Formula	Symmetry	Theory	Result
RbGdRuH6	F-43m	HSE06	calculated least direct gap 3.46 eV
monoclinic Al2GaO12V3	C2, no. 5	HSE06	calculated least direct gap 5.24 eV; density 2.59 g/cm³; energy above competing phases 6 meV/atom
monoclinic CdF2O2Te	P2/c, no. 13	r2SCAN	calculated least direct gap 3.73 eV
monoclinic Lu2O4Sn	C2/c, no. 15	r2SCAN+rVV10	calculated least direct gap 2.08 eV